Compound & Symmetry & Case & Functional & Remark & Result \\
\hline
Nb$_{2}$N & P-31m, No. 162 & F$_\text{i}$, other low-energy F position, 6 Nb + 8 N coordination, distance to nearest ideal Nb site 2.18 Å & RPBE on rescaled r2SCAN geometries & not checked against measurements & energy relative to the most stable r2SCAN site (F with 4 Nb and 3 N neighbors) excluding zero-point energy 0.33 eV \\
ZrSi$_{2}$ & Cmcm, No. 63 & C$_\text{i}$, other low-energy C position, 3 Si + 2 Zr coordination, distance to nearest ideal Si site 1.83 Å & RPBE on rescaled r2SCAN geometries & not checked against measurements & energy relative to the most stable r2SCAN site (C with 3 Si and 2 Zr neighbors) excluding zero-point energy 0.08 eV \\
HfC & Fm-3m, No. 225 & Cl$_\text{i}$, alternative low-energy site, Cl kicks out a host C atom and occupies its site, coordinated by 6 Hf and 6 C, 0.04 Å from the nearest ideal C position, with host C displaced off-lattice & r2SCAN+rVV10 on rescaled r2SCAN geometries & not checked against measurements & relative energy E$_{rel}$ with respect to the site most favoured by r2SCAN (Cl with 6 Hf and 2 C neighbours, host C pushed off its lattice site, no zero-point correction) 0.12 eV \\
MoN & Pnma, No. 62 & B$_\text{i}$, competing low-energy geometry, B–N coordination number 3, d(B–nearest ideal N site) = 1.65 Å & r²SCAN & not checked against measurements & energy relative to r2SCAN's most stable site (B next to 1 N, host N displaced off the lattice sites), without zero-point energy 0.14 eV \\
TiSi & Pnma, No. 62 & P$_\text{i}$, other low-energy P position, 4 Ti + 2 Si coordination, distance to nearest ideal Ti site 1.85 Å & RPBE on rescaled r2SCAN geometries & not checked against measurements & energy relative to the most stable r2SCAN site (P with 4 Ti and 4 Si neighbors) excluding zero-point energy 0.17 eV \\
TaC & Fm-3m, No. 225 & Ar$_\text{i}$, alternative low-energy site, Ar kicks out a host C atom and occupies its site, coordinated by 6 Ta and 6 C, 0.40 Å from the nearest ideal C position, with host C displaced off-lattice & r2SCAN+rVV10 on rescaled r2SCAN geometries & not checked against measurements; the small cell strains the interstitial, raising its energy & energy relative to r2SCAN's most stable site (Ar next to 6 C and 6 Ta, host C displaced off the lattice sites), without zero-point energy 0.08 eV \\
Mo$_{2}$C & Pbcn, No. 60 & F$_\text{i}$, other low-energy F position, 6 Mo + 5 C coordination, distance to nearest ideal Mo site 1.87 Å & RPBE on rescaled r2SCAN geometries & not checked against measurements & energy relative to the most stable r2SCAN site (F with 3 Mo and 1 C neighbors) excluding zero-point energy 0.03 eV \\
TiB$_{2}$ & P6/mmm, No. 191 & C$_\text{i}$, another low-energy site, C coordinated by 4 B and 2 Ti, 1.54 Å from the closest ideal Ti lattice site & RPBE on rescaled r2SCAN geometries & not checked against measurements & energy relative to r2SCAN's most stable site (C next to 2 B, host B displaced off the lattice sites), without zero-point energy 0.05 eV \\
NiSi & Pnma, No. 62 & O$_\text{i}$, other low-energy O position, 2 Si + 1 Ni coordination, distance to nearest ideal Si site 1.32 Å & r²SCAN & not checked against measurements & energy relative to the most stable r2SCAN site (O with 1 Si and 3 Ni neighbors) excluding zero-point energy 0.16 eV \\
Pd & Fm-3m & interstitial Ar, another low site, Ar next to 6 Pd, host Pd displaced off the lattice sites, 1.38 Å from the nearest ideal Pd site & PBEsol on rescaled r2SCAN geometries & not checked against measurements; run without spin, though r2SCAN would give the crystal moments; the small cell strains the interstitial, raising its energy & energy relative to r2SCAN's most stable site (Ar next to 13 Pd, host Pd displaced off the lattice sites), without zero-point energy -0.18 eV \\
Ni2Al3 & P-3m1 & interstitial I, another low site, I takes a site of Al and pushes that atom out, I next to 5 Ni and 6 Al, host Al displaced off the lattice sites, 0.28 Å from the nearest ideal Al site & r²SCAN & not checked against measurements; the lowest interstitial has a host atom off its site, which may take a high barrier to reach & relative energy E$_{rel}$ with respect to the site most favoured by r2SCAN (I with 6 Ni and 6 Al neighbours, host Al pushed off its lattice site, no zero-point correction) 0.21 eV \\
Co & Fm-3m, No. 225 & Ar$_\text{i}$, spin-polarized (FM), other low-energy site, Ar occupies an Co lattice site, expelling that Co atom, CN(Ar–Co) = 13, host Co shifted off ideal sites, 0.08 Å to the nearest ideal Co site & r2SCAN on rescaled RPBE geometries & not checked against measurements; the small cell strains the interstitial, raising its energy; this functional tends to overestimate metals' moments & ΔE above the RPBE lowest-energy site, where Ar has 4 Co neighbors, excluding ZPE 0.66 eV \\
V$_{2}$N & P-31m, No. 162 & C$_\text{i}$, another low-energy site, C takes the site of one N and kicks it out, C with 6 V neighbors and 0.02 Å from the nearest ideal N site, host N off-lattice & r²SCAN & not checked against measurements; the lowest interstitial has a host atom off its site, which may take a high barrier to reach & relative energy E$_{rel}$ with respect to the site most favoured by r2SCAN (C with 6 V and 1 N neighbours, host N pushed off its lattice site, no zero-point correction) 0.14 eV \\
RhSi & Pnma, No. 62 & Ar$_\text{i}$, alternative low-energy site, Ar kicks out a host Si atom and occupies its site, coordinated by 6 Rh and 1 Si, 0.51 Å from the nearest ideal Si position, with host Si displaced off-lattice & r²SCAN & not checked against measurements; the small cell strains the interstitial, raising its energy & relative energy E$_{rel}$ with respect to the site most favoured by r2SCAN (Ar with 4 Rh and 3 Si neighbours, host Si pushed off its lattice site, no zero-point correction) 0.13 eV \\